First-principles data

Within optB88-vdW, silicon phosphide (space group I4mm, #107) is found to have a density of states within about 0.2 eV of the Fermi energy of 0.196 states/eV per atom, an average electron speed at the Fermi level of 14.61 10⁵ m/s, a direction-averaged ωp of 8.016 eV, a bare in-plane plasma frequency ωp,ab of 9.556 eV, a c-axis Drude plasma frequency of 3.188 eV and an orientation-averaged ρλ product of 11.00 10⁻¹⁶ Ω m². CaGaP (space group P4/nmm, #129) was studied in DFT-PBEsol, where its density of states within about 0.2 eV of the Fermi energy equals 0.245 states/eV per atom, its G_VRH equals 28.51 GPa, its VRH Young's modulus equals 70.89 GPa, its elastic stiffness c11 equals 86.12 GPa, its elastic stiffness c12 equals 42.31 GPa and its elastic stiffness c13 equals 10.84 GPa. Within DFT-r2SCAN, AuCuGe2La (space group I-4m2, #119) is found to have a density of states within about 0.2 eV of the Fermi energy of 0.260 states/eV per atom, a direction-averaged ωp of 4.570 eV, a bare in-plane plasma frequency ωp,ab of 4.631 eV, a c-axis Drude plasma frequency of 4.445 eV, an orientation-averaged ρλ product of 18.52 10⁻¹⁶ Ω m² and an in-plane ρλ product of 19.13 10⁻¹⁶ Ω m². GaLa2Pt (space group P4/mmm, #123) was studied in DFT-HSE06 (remark: doubtful), where its density of states within about 0.2 eV of the Fermi energy equals 0.530 states/eV per atom. Within r2SCAN+SOC, Fe2GaZr (space group Fm-3m, #225) is found to have a density of states within about 0.2 eV of the Fermi energy of 0.886 states/eV per atom, a largest single-site spin moment (m_max) of 2.756 μB and a magnitude of the largest atomic orbital magnetic moment of 0.083 μB. Au2BaSn2 (space group I4/mmm, #139) was studied in DFT-r2SCAN, where its density of states within about 0.2 eV of the Fermi energy equals 0.431 states/eV per atom. Ca2Sb (space group P4/nmm) was studied in DFT-HSE06, where its density of states within about 0.2 eV of the Fermi energy equals 0.812 states/eV per atom. Within MS-B86bl, MoN4TiV2 (space group P3m1, #156) is found to have a density of states within about 0.2 eV of the Fermi energy of 0.478 states/eV per atom. Within DFT-HSE06, HfGe (space group Cmcm) is found to have a density of states within about 0.2 eV of the Fermi energy of 0.288 states/eV per atom. Within DFT-PBEsol, AlNiRuTi (space group F-43m, #216) (on the lattice of TiRuRhAl) is found to have a density of states within about 0.2 eV of the Fermi energy of 0.760 states/eV per atom, an average electron speed at the Fermi level of 3.226 10⁵ m/s and a largest single-site spin moment (m_max) of 0.000 μB. Within DFT-r2SCAN, COTa4 (space group C2/m, #12) (on the lattice of Ta4CN) is found to have a density of states within about 0.2 eV of the Fermi energy of 0.444 states/eV per atom. Within DFT-r2SCAN, NbO4Ru (space group Cmmm, #65) (remark: doubtful: the cells may be in different spin or electronic states, so their differences needn't come from the stated change) is found to have a density of states within about 0.2 eV of the Fermi energy of 0.607 states/eV per atom. Within DFT-r2SCAN, AlCuHfZn (space group F-43m, #216) (remark: doubtful) is found to have a density of states within about 0.2 eV of the Fermi energy of 0.278 states/eV per atom and an average electron speed at the Fermi level of 5.626 10⁵ m/s. MoSiTi (space group Fmmm, #69) (on the lattice of ZrMoSi) was studied in DFT (LDA), where its density of states within about 0.2 eV of the Fermi energy equals 1.019 states/eV per atom. Within optB88-vdW, CaGe2Ru2 (space group I4/mmm, #139) is found to have a density of states within about 0.2 eV of the Fermi energy of 0.464 states/eV per atom. Within DFT-PBEsol, InYZr (space group I4mm, #107) is found to have a density of states within about 0.2 eV of the Fermi energy of 0.815 states/eV per atom, an average electron speed at the Fermi level of 3.389 10⁵ m/s, a G_VRH of 35.47 GPa, a VRH Young's modulus of 91.99 GPa, an elastic stiffness c11 of 118.7 GPa and an elastic stiffness c12 of 31.70 GPa.